First-principles data

Formula  System  Method  Remark  Result
reaction Ni(iPr-dad)2* → Ni(iPr-dad)* + iPr-dad* on Ni/Si-terminated NiSi(111) precovered with 1.3 N(CH3)2 per nm²  1.54 nm² cell, iPr-dad: 1,4-diisopropyl-1,4-diazabutadiene  harmonic transition-state theory on RPBE//rev-vdW-DF2  the barrier may be too high, as the path starts above the reactants' lowest state; any barrier to entering the layer is left out; DFT didn't follow the whole path; may be too fast, as any rise to the separated fragments isn't counted  log10(s_r) at 300 °C, with s_r the reactive sticking coefficient without blocking by the layer -28.4
H-covered Ge(110)  reaction GaCl3(g) + H* → GaCl2* + HCl(g) (exchange with a surface group; the two bonds swap partners) at a surface Ge atom, 1.36 nm² cell  transition-state theory on r2SCAN+rVV10  not checked against measurements  log10(rate/s⁻¹) per free site from the gas at 1 Torr, 300 °C -3.9; log10(rate/s⁻¹) per free site from the gas at 1 Torr, 400 °C -3.0; log10(rate/s⁻¹) per free site from the gas at 1 Torr, 500 °C -2.3; common logarithm of the rate constant in s⁻¹ for the adsorbed reactant to cross the barrier at 300 °C 1.7; common logarithm of the rate constant in s⁻¹ for the adsorbed reactant to cross the barrier at 400 °C 3.4; common logarithm of the rate constant in s⁻¹ for the adsorbed reactant to cross the barrier at 500 °C 4.7
clean Cu2O(111)  C atom (in C5H8N2; bonded to 2 N, and to O of the surface) of reacted 1,3-dimethylimidazol-2-ylidene (turned into C5H8N2O (with O from the slab, with no bond to the surface)), coverage 0.81 per nm²  PBEsol ΔSCF on r2SCAN+rVV10 geometries  its lab check passed, but had no case like this; another termination may be more stable; the surface is metastable, as it has a lower form; includes a rearrangement of the slab; other products may be lower; less sure, as electrons probably drifted into a level that the hole pulls down  C 1s binding energy (referenced to the vacuum level of the adsorbate-free surface, calibrated to one measured line) 293.58 eV
dissociation of adsorbed CH3OH into adsorbed CH3O and H on CO-precovered Ru(10-15) (8.9 CO per nm²)  1.35 nm² cell  RPBE//rev-vdW-DF2  the layer rearranges into a higher form than its reference, and a lower one may exist; the search may have missed a lower arrangement of the layer  reverse activation barrier from the separately adsorbed products 1.02 eV; E_TS(covered) − E_TS(clean), both relative to the gas phase 0.71 eV